First-principles data

1. aqueous [Hg(NO3)(OH)(H2O)2], distorted seesaw, singlet, ligand bound by 1 O; ligand, in any protonation state: nitrate: ωB97M-V/SMD//B3LYP-D4 with no outer waters Wiberg bond order from Hg to the ligand's O 0.26, Wiberg bond order from Hg to hydroxide 0.49, Wiberg bond order from Hg to water 0.04